Simulation summary

When the (110) surface of TiWFe2Os2Al2 [I-42d] (no spin) is calculated with r2SCAN, the surface energy is 3.12 J/m2.

When the (011) triclinic cadmium nickel selenide Cd21NiSe22 surface [No. 2] (no spin) is calculated with r2SCAN, the surface energy is 0.34 J/m2.